clean Ru(0001) surface, Cl atom (in ClIn; bonded to In) of reacted InCl3 (split into ClIn (on Ru) and 2 × Cl (on Ru)), at a coverage of 0.99/nm² by r2SCAN+rVV10 (remark: other products may be lower) => Cl-In bond distance 2.32 Å, height z (z = 0 at the top heavy atom of the adsorbate-free surface) 4.5 Å
gaseous chlorodimethylindium (InMe2Cl), Cl atom (bonded to In), isolated-molecule calculation by r2SCAN+rVV10 => Cl-In bond distance 2.38 Å
pristine InP(110), Cl atom (bonded to In of the surface) of reacted Cl2 (split into Cl (on In) and Cl (on P)), at a coverage of 0.68/nm² by r2SCAN+rVV10 (remark: other products may be lower) => r(Cl_ads–In_surf) 2.37 Å, height z (z = 0 at the top heavy atom of the adsorbate-free surface) 1.7 Å
amorphous InGaZnO4 with 6.9 OH per nm², Cl atom (bonded to In of the surface; accepting an H bond from O) of reacted HCl (split into Cl (on In) and H (on O)), coverage 0.86 per nm² by r2SCAN+rVV10 (remark: one small patch, and a learned potential made the glass; the surface is metastable, as it has a lower form; other products may be lower) => r(Cl_ads–In_surf) 2.46 Å, accepted H-bond length (H···acceptor, O donor) 2.07 Å, height z (z = 0 at the top heavy atom of the adsorbate-free surface) 0.9 Å